Computed values

Crystal  Symmetry  Method  Total energy with respect to the I4/mmm-ordered phase [meV/atom]
Pb3STe2  Cmcm  PBEsol  -2.665
PtPd2  Cmcm  WC  -5.232